First-principles data

We ran DFT-HSE06 on beta-nickel(II) oxalate and found that its K_HSE06 is 58 GPa, its shear modulus (HSE06) is 42 GPa and its HSE06 Young's modulus is 101 GPa.